Computed values

HSE06 on r2SCAN geometries predicts that an In atom (neighbours O at 2.08, 2.09, 2.21, 2.23, 2.29 and 2.56 Å; nearest metal Zn at 2.84 Å; 5.76 Å from the defect) at an O vacancy (charge +1; the missing O was bonded to 1 In, 1 Ga and 1 Zn; nearest metals In at 2.3 Å, Zn at 2.6 Å, Zn at 2.8 Å, Ga at 2.9 Å and In at 3.1 Å) in low-density amorphous structure of InGaZnO4 at 5.24 grams per cubic centimetre (remark: not checked against measurements; a learned potential made the glass; it may ionize in a larger cell; this method's Ga and In couplings were 30 to 70% too small in two measured radicals; the isotropic part lacks core polarization; this form is never the stable one in HSE06) has an isotropic hyperfine constant A_iso of ¹¹⁵In of 78.5 MHz, a smallest-magnitude principal value of the ¹¹⁵In hyperfine tensor of 78.0 MHz, a ¹¹⁵In hyperfine coupling tensor principal component (intermediate in magnitude) of 78.0 MHz and a strongest principal hyperfine coupling to the indium-115 nucleus of 79.6 MHz.